Calculated properties

We ran r2SCAN on HSE06 geometries on N incorporated on the O sublattice in rutile germanium dioxide [P42/mnm] (charge 0, spin 1/2, about C2v symmetry, nucleus: Ge with 6 O at 1.88 to 1.91 Å, 4.35 Å from the atom with the most spin) and found that its CQ(⁷³Ge) is 12.8 MHz and its site spin magnetisation (Voronoi-cell integration) is -0.001 electrons.